bilayer of GaSe-type In2SSe (Se-In-In-S from the bottom) on InSe in AbbA CaaC stacking, sites lettered from the bottom, anions in capitals, strained to a common lattice; HSE06-D3(BJ) on r2SCAN+rVV10 geometries (remark: not checked against measurements; sensitive to the layer spacing, which this method didn't relax); energy referenced to the AbbA BccB configuration: -0.39 meV per unit cell
a parallel bilayer of InSe in AbbA AbbA stacking, at -4% biaxial strain, sites lettered from the bottom, anions in capitals; LDA (remark: not checked against measurements); energy referenced to the AbbA BccB configuration: 63.48 meV per unit cell; d_int (distance between the layers' facing atomic planes): 3.684 Å